Calculated properties

| Formula | Case | Functional | Remark | Result |
|---|---|---|---|---|
| Si(100)-(2×1), with one H on each dimer atom | etch step (*Ge)(*Si)(*SiH)SiF + HF(g) → (*Si)(*SiH)SiF2 + *GeH (HF breaking the Si-Ge back bond; Ge in place of one of the site's Si neighbours), 1.18 nm² cell | ωB97M-V//r²SCAN+rVV10 with a CCSD(T) cluster correction | not checked against measurements | adsorption energy before reaction (negative if bound) -0.33 eV; reaction energy (from the separated reactants to the product) -0.61 eV |
| α-cristobalite SiO2(101) with 4.9 single silanols per nm² | reaction O-SiH(NMe2)2* + O3 → O-SiH(NMe2)(NMeCH2-OOOH)* (oxidant's insertion; following O-H* + SiH(NMe2)3 → O-SiH(NMe2)2* + HNMe2; the grafted Si is bonded to one O of the surface), 1.63 nm² cell | r²SCAN+rVV10 | not checked against measurements; an electron probably moves on adsorption; the surface has already gained unpaired spins | adsorption energy before reaction (negative if bound) -0.55 eV |